Calculated properties

We ran HSE06 (partly with r2SCAN force constants) + T-matrix and Boltzmann transport on Na replacing Mg in magnesium monoxide (MgO) (defects of charge -1 at 1 × 10²⁰ cm⁻³, no scattering by free electrons or holes) (remark: the same calculation in r2SCAN missed its lab check on dopants that give free carriers; the defect's scattering is probably a little low) and found that its lattice thermal conductivity κL at 200 K is 81.8 W/m·K, its lattice thermal conductivity κL at 400 K is 37.2 W/m·K and its lattice thermal conductivity κL at 600 K is 23.4 W/m·K.